First-principles data

MACE-MPA-0+D3(BJ) (machine-learned potential) predicts that Ba2 Bi1 O6 Ta1 (P2_1/c) has a lowest q = 0 optical phonon frequency ν_opt (minus sign if imaginary) of -185.5 cm-1. SevenNet-0 (machine-learned potential) gives lanthanum lutetium oxide (P3m1) a lowest q = 0 optical phonon frequency ν_opt (minus sign if imaginary) of 88.93 cm-1. PBE+D3(BJ) gives Mo1 S3 Te1 W1 (P3m1) (under biaxial strain of -1.5% in the (0001) plane) a lowest q = 0 optical phonon frequency ν_opt (minus sign if imaginary) of 35.89 cm-1. PET-MAD-S 1.6 (machine-learned potential) predicts that Mg5Cd3S8 (Cmm2) has a lowest q = 0 optical phonon frequency ν_opt (minus sign if imaginary) of 54.42 cm-1. vdW-DF-cx gives Au1 Zn2 (I4/mmm) (under uniaxial strain of +2.25% in the [110] direction, other dimensions fixed) a lowest q = 0 optical phonon frequency ν_opt (minus sign if imaginary) of 122.4 cm-1. SevenNet-0 (machine-learned potential) predicts that C1 In1 Nb1 Y1 (P6_3mc) has a lowest q = 0 optical phonon frequency ν_opt (minus sign if imaginary) of 41.44 cm-1. revPBE predicts that Li1 Mg2 Pt1 (Fm-3m) (under biaxial strain of +1% in the (001) plane) has a lowest q = 0 optical phonon frequency ν_opt (minus sign if imaginary) of 146.1 cm-1. PBE predicts that L21 Ni2ZnGe has a lowest q = 0 optical phonon frequency ν_opt (minus sign if imaginary) of 134.8 cm-1. Stillinger-Weber (force field) gives Cd1 Hg1 S2 (R3m) a lowest q = 0 optical phonon frequency ν_opt (minus sign if imaginary) of 74.46 cm-1. GFN1-xTB (tight binding) gives Ge1 Si1 (Amm2) (under biaxial strain of +2.4% in the (100) plane) a lowest q = 0 optical phonon frequency ν_opt (minus sign if imaginary) of 65.43 cm-1. MACE-MPA-0+D3(BJ) (machine-learned potential) predicts that Mg1 O5 Zn4 (R3m) has a lowest q = 0 optical phonon frequency ν_opt (minus sign if imaginary) of 57.44 cm-1. PET-MAD-S 1.6 (machine-learned potential) predicts that Au1 Cu3 Sn4 (Pmma) has a lowest q = 0 optical phonon frequency ν_opt (minus sign if imaginary) of 25.89 cm-1. PBEsol predicts that CaMgTe2 (P3m1) (+3.6% biaxial strain in the (0001) plane, other dimensions held) has a lowest q = 0 optical phonon frequency ν_opt (minus sign if imaginary) of 35.59 cm-1, an average ε∞ of 4.956 and a n_avg (long-wavelength limit, mean over directions) of 2.226. EAM (force field) predicts that Co1 Fe2 Ni3 Pt2 (Pmm2) has a lowest q = 0 optical phonon frequency ν_opt (minus sign if imaginary) of 93.59 cm-1. MACE-MPA-0 (machine-learned potential) gives B2 Mg3 S6 (Pnnm) a lowest q = 0 optical phonon frequency ν_opt (minus sign if imaginary) of 68.64 cm-1. PET-MAD-S 1.6 (machine-learned potential) predicts that Ga2 P1 Sb1 (P-4m2) (under biaxial strain of +1% in the (001) plane) has a lowest q = 0 optical phonon frequency ν_opt (minus sign if imaginary) of 79.54 cm-1. PBEsol predicts that ScGaO3 (Cm) (on the lattice of ScAlO3) has a lowest q = 0 optical phonon frequency ν_opt (minus sign if imaginary) of 68.20 cm-1, an average ε∞ of 4.553 and a n_avg (long-wavelength limit, mean over directions) of 2.134. r2SCAN gives InBSeF4 (F-43m) a lowest q = 0 optical phonon frequency ν_opt (minus sign if imaginary) of -62.77 cm-1. PBEsol gives Si3 Sn1 (P3m1) a lowest q = 0 optical phonon frequency ν_opt (minus sign if imaginary) of 46.50 cm-1. LDA predicts that Bi1 Cl1 O2 Sr1 (Cmcm) has a lowest q = 0 optical phonon frequency ν_opt (minus sign if imaginary) of 83.92 cm-1. r2SCAN predicts that WC-type molybdenum monophosphide has a lowest q = 0 optical phonon frequency ν_opt (minus sign if imaginary) of 395.8 cm-1. PBE gives Au1 Cl2 Na1 (P3m1) a lowest q = 0 optical phonon frequency ν_opt (minus sign if imaginary) of -44.71 cm-1. MACE-MPA-0 (machine-learned potential) gives cubic tungstia (-1% uniaxial strain parallel to [001]) a lowest q = 0 optical phonon frequency ν_opt (minus sign if imaginary) of -117.3 cm-1. SevenNet-l3i5 (machine-learned potential) gives Hf1 O6 Sr2 Zr1 (P4mm) a lowest q = 0 optical phonon frequency ν_opt (minus sign if imaginary) of 43.70 cm-1. LDA predicts that Ga2 In1 Sb3 (Imm2) has a lowest q = 0 optical phonon frequency ν_opt (minus sign if imaginary) of 44.84 cm-1. r2SCAN predicts that thulium (P6_3/mmc) has a lowest q = 0 optical phonon frequency ν_opt (minus sign if imaginary) of 62.73 cm-1. PET-OMat-S (machine-learned potential) predicts that Al3 Ga4 N8 Sc1 (Pm) has a lowest q = 0 optical phonon frequency ν_opt (minus sign if imaginary) of 109.7 cm-1. PBE predicts that Ir1 O1 Te1 (P3m1) has a lowest q = 0 optical phonon frequency ν_opt (minus sign if imaginary) of 153.3 cm-1. r2SCAN predicts that Ga3 Zr1 (Pm-3m) (remark: doubtful) has a lowest q = 0 optical phonon frequency ν_opt (minus sign if imaginary) of 98.94 cm-1. MACE-MPA-0 (machine-learned potential) gives O6 Pb2 Sn1 Ti1 (P4/mmm) a lowest q = 0 optical phonon frequency ν_opt (minus sign if imaginary) of -166.2 cm-1. SevenNet-l3i5 (machine-learned potential) predicts that Cu1 Ga2 Li1 Se4 (I-4) has a lowest q = 0 optical phonon frequency ν_opt (minus sign if imaginary) of 62.40 cm-1. PBE predicts that w-boron nitride (under uniaxial strain of -2.4% in the [11-20] direction, other dimensions fixed) has a lowest q = 0 optical phonon frequency ν_opt (minus sign if imaginary) of 472.9 cm-1 and an average ε∞ of 4.602. Measurements on unstrained BN (cubic) find an electronic permittivity of 4.5 (polycrystal, 298 K, hot-pressed compact of crystallites, infrared reflectivity oscillator analysis).